According to r2SCAN+rVV10 on rescaled rev-vdW-DF2 geometries, Ag in place of one Rh atom in the top plane of the Rh(110) surface (remark: the same calculation in rev-vdW-DF2 missed its lab check on pure metals) has an E_sub (Ag replacing Rh, solid Ag and Rh as references) of -0.30 eV and a segregation energy E_seg with respect to the same type of site at a depth of 5.2 Å (negative if this site is favoured) of -1.40 eV.